DFT results

r2SCAN run on Na4PuO4(OH)3·2H2O [P-1] finished: bulk over shear modulus = 2.31, longitudinal sound speed = 4.03 km/s, transverse sound speed = 2.11 km/s, mean sound speed = 2.36 km/s, Debye temperature = 317 K, minimum lattice thermal conductivity = 0.94 W/(m K)
r2SCAN run on TaNb2O6 [P42/mnm] finished: unscreened plasma energy of free electrons = 2.19 eV, least unscreened plasma energy over polarisations = 1.04 eV, lowest plasmon = 1.25 eV, width of clear window above plasmon = 0.36 eV, sunlight absorbed by an opaque piece = 68 %, daylight through a 10 nm film = 67 %
r2SCAN run on Ag5CaO6Sb [P-31c, No. 163] finished: bulk over shear modulus = 4.34, longitudinal sound speed = 4.56 km/s, transverse sound speed = 1.91 km/s, mean sound speed = 2.16 km/s, Debye temperature = 265 K, minimum lattice thermal conductivity = 0.79 W/(m K)
r2SCAN run on CaPPt [P-6m2, No. 187] finished: nearest neighbours (Pt–P) = 2.33 Å, nearest neighbours (Ca–Pt) = 3.15 Å
r²SCAN + spin-orbit coupling run on BaN8OSi6 [Imm2, No. 44] finished: r2SCAN gap with the coupling = 4.79 eV
r2SCAN run on B6Lu2Os [Pbam, No. 55] finished: plasma frequency = 1.81 eV, rms Fermi velocity = 4.20 ×10⁵ m/s, resistivity times mean free path = 67.5 ×10⁻¹⁶ Ω m², lowest plasma frequency = 1.26 eV, highest plasma frequency = 2.07 eV, resistivity times mean free path along best axis = 53.7 ×10⁻¹⁶ Ω m²
r²SCAN+rVV10 run on RbCaPuCl6 [P-31c] finished: energy above hull = 50 meV/atom, cohesive energy = 4.17 eV/atom, density = 3.24 g/cm³, formation energy with spin-orbit coupling = -2.530 eV/atom
r²SCAN+U run on CaF5V [C2/c, No. 15] finished: bulk modulus = 81 GPa